Crystal & Symmetry & System & Functional & Remark & Result & experiment \\
\hline
δ′-niobium mononitride & P63/mmc, no. 194 & ε_[1-100] = -0.75%, uniaxial & HISS & - & theoretical VBM–CBM gap 0.00 eV & unstrained NbN (phase not stated): band gap 0 eV (a metal, no gap) \\
aluminum gallium tin iodide AlGaSnI6 & R3, no. 146 & - & rVV10 & - & average volume per atom 40.5 Å^3/atom & - \\
Pt-Ni-Cu-Al compound PtNiCuAl3 & P4mm, no. 99 & - & AM05 & - & formation energy per atom -0.59 eV per atom & - \\
Mg3Zn3Y4Mn2 & I4/mmm & - & DFT (PBEsol) & doubtful: the cell and its end members may not have kept one structure & Mg3Y2Mn–Zn3Y2Mn mixing energy (P4/mmm endmembers as reference) 32.92 meV per atom & - \\